Simulation summary

Calculations on Zr6NiIn2 in P-62m with PBEsol+DMFT yield a maximum long-time d-shell magnetic moment in the paramagnetic phase of 0.038 μB, a largest instantaneous d-shell magnetic moment of 1.075 μB and a quasiparticle mass enhancement factor m*/mb of 1.012.

Calculations on ordered Mg0.4Hg0.2Zn0.4S in R3m with DFT-PBEsol (remark: doubtful) yield a mean electronic dielectric constant ε∞ of 5.829 and a direction-averaged n(0) of 2.414.

With DFT-r2SCAN, we obtain for In3VO4 in Imm2 an atomic volume of 19 Å³/atom.

Calculations on ordered LiAlSe1.5Te0.5 in C2 with DFT-r2SCAN yield a softest optical mode frequency at q = 0 (negative if unstable) of 72.18 cm⁻¹, a mean electronic dielectric constant ε∞ of 4.865 and a direction-averaged n(0) of 2.206.

With TM, we obtain for Sr4As2O in I4mm a theoretical electronic band gap of 1.2 eV.

With DFT (LDA), we obtain for hexagonal zinc telluride in P6_3mc (biaxially strained by +2.4% in the (0001) plane, cell otherwise fixed) a ΔE vs. the undeformed cell of 12.09 meV/atom and a half-trace of the in-plane stress tensor (compression negative) of 2.889 GPa.

With PET-OMat-S (machine-learned potential), we obtain for TlAl3P4 in P3m1 a softest optical mode frequency at q = 0 (negative if unstable) of 47.92 cm⁻¹.

Calculations on Sc4AsTe3 in Cmmm with DFT-r2SCAN yield an electronic density of states near the Fermi level (within about 0.2 eV) of 0.560 states/eV per atom, a Voigt–Reuss–Hill shear modulus of 41.23 GPa, a Young's modulus E in the Hill approximation of 103.5 GPa, a Poisson's ratio from the Hill-averaged bulk and shear moduli of 0.256, a polycrystalline longitudinal sound velocity of 4.812 km/s and a polycrystalline transverse sound velocity of 2.757 km/s.